Computed values

Compound; System; Theory; Remark; Result
near-interface V_O, SiO₂ on the polar faces of Al₀.₂₅Ga₀.₇₅N; a-SiO₂/Al₀.₂₅Ga₀.₇₅N(0001̄) N-face, interface 2, 5.8 Å into the a-SiO₂, site bonded to 2 Si; TASK; "one site in one model; a metastable level in HSE06; a nearby site is lower; a lower state of another sort isn't counted; not converged with the cell's size; the same calculation in HSE06 missed its lab check"; (+2/+1) charge transition level above the VBM of Al₀.₂₅Ga₀.₇₅N 0.49 eV
an N vacancy with added F near the interface of Si3N4 on the polar faces of Al0.25Ga0.75N; 1.4 Å into the Al0.25Ga0.75N from interface 1, the metal face, (0001), of Al0.25Ga0.75N against Si3N4; HISS; "one site in one model; the same calculation in HSE06 missed its lab check"; (+2/0) charge transition level above the VBM of Al₀.₂₅Ga₀.₇₅N 3.30 eV